DFT results

Within r²SCAN, Ti$_3$Mo in Cmcm, #63 is found to have a ΔE (vs. Immm phase) of 34.11 meV atom⁻¹.
Cu$_4$Al$_3$ in R3, #146 was studied in HSE (remark: doubtful), where its ΔE (vs. Immm phase) equals 43.12 meV atom⁻¹.
Within SevenNet-0 (machine-learned potential), Pb2SnS3 in Pmmn is found to have a ΔE (vs. Immm phase) of -8.55 meV atom⁻¹.
Within PET-OMat-S+D3(BJ) (machine-learned potential), RbAlS$_2$ in Ama2, #40 is found to have a ΔE (vs. Immm phase) of 15.12 meV atom⁻¹.